Simulation summary

SnSeTe, sheet, +1% biaxial strain in its plane by HSE06 hybrid DFT => calculated smallest direct gap 0.924 eV
monoclinic C₃H₂F₆O₄S₂ (space group No. 4), at 4 GPa by HSE06+D3 => calculated smallest direct gap 7.136 eV
rhombohedral As₂SSe₂ (space group No. 166) by N12-SX => calculated smallest direct gap 0.906 eV
CClN (space group R3m) by HSE06+D3 => calculated smallest direct gap 7.686 eV, shear modulus (Hill average) 4.05 GPa, Young's modulus (Hill average) 10.38 GPa, elastic constant C11 10.39 GPa, elastic constant C12 4.01 GPa, elastic constant C13 0.86 GPa